Calculated properties

Crystal, Case, Theory, Remark, Result
elementary step SiH2Cl2* → SiHCl2* + H* on Mo3Si(110) (Si termination) with CO pre-adsorbed at 3.0 per nm², supercell area of 1.35 nm², rev-vdW-DF2, -, Si-H separation at the saddle point for the dissociating bond 2.23 Å; magnitude of the TS imaginary frequency with the slab atoms held fixed 476 cm^-1; net QTAIM charge on the adsorbate in the transition state -0.57 e; ΔZPE‡ (forward) -0.07 eV
W segregated at the Σ3 (112)[1-10] symmetric tilt grain boundary in fcc Cu, "substitutional at the most compressed Cu site, one solute per 0.63 nm²", r2SCAN meta-GGA, this method missed its lab check, E_seg relative to a substitutional site in bulk Cu (negative if bound) 0.30 eV
elementary step Ir(acac)2* + O* → Ir(acac)* + CH3C(O)2CHC(CH3)O* (acac = acetylacetonate) on Ir(100), acac: acetylacetonate, RPBE//rev-vdW-DF2, this method puts whole depositions too far uphill, "energy change of the surface reaction, each species adsorbed on its own 0.18 eV"
monoclinic Ga2O3, "Cl–Ca defect pair (Cl_O–Ca_Ga), defect charge 0, 6-fold Ga site (Ga–O 1.94–2.07 Å) and 3-fold O site (O–Ga 1.84–1.94 Å)", r2SCAN meta-GGA, -, QTAIM charge of a single O atom 3.4 Å away from the defect centre -1.32 e; QTAIM charge of a single Ga atom 3.7 Å away from the defect centre 1.91 e; average partial charge from Bader analysis of 2 oxygen atoms 3.8 Å away from the defect center -1.29 e; average partial charge from Bader analysis of 2 oxygen atoms 3.9 Å away from the defect center -1.30 e
an adatom of Co on free-standing monolayer 1T-HfS2, -, r2SCAN+rVV10 with spin–orbit coupling, depends on the cell's size; such values missed their lab check, transition level ε(0/-) measured from the VBM 1.61 eV; transition level ε(0/-) measured down from the CBM -0.05 eV; ε(0/-1) − E_vac -5.03 eV
single gas-phase pair of neutral Al and Ru atoms, "lowest state found, head-on (180° c.m. scattering), c.m. energies", scalar-relativistic CCSD(T), not checked against measurements; a point of its curve is missing, distance of closest approach at 1 eV 1.715 Å; distance of closest approach at 3 eV 1.622 Å
reaction ScCp2Cl* → ScCp2* + Cl* on Al/Sc-terminated Al3Sc(111) precovered with 10.3 Sc per nm², supercell area of 2.03 nm², r2SCAN+rVV10//rev-vdW-DF2, the same calculation in rev-vdW-DF2 missed its lab check on clean surfaces' barriers; may include the slab's own magnetism; the program warned about an electronic state; it binds differently on the clean surface, "TS energy shift, covered minus clean surface, gas-referenced -2.13 eV"
a-In-Zn-O (cation ratio In:Zn = 1:2), "In atom (bonded to 5 O; 3.79 Å from the defect) at an O vacancy holding one H (charge -1; as H on metal; the missing O was bonded to 2 In and 2 Zn; nearest metals Zn at 1.9 Å, In at 2.1 Å, Zn at 2.4 Å, In at 2.5 Å and Zn at 2.9 Å)", LAK on r2SCAN geometries, "such values missed their lab check, which had only other elements; a learned potential made the glass; it may ionize in a larger cell; metals trap two of the electrons, and in HSE06 such forms are almost never as stable as charge +1; includes a lasting rearrangement of the glass", indium-115 quadrupolar coupling C_Q 151 MHz